Within DFT (PBE), Y3Sc4N7 (#12) (C2/m configuration, 43% heteroatomic pairs) is found to have an energy relative to the C2/m order with 48% unlike pairs of -0.848 meV/atom.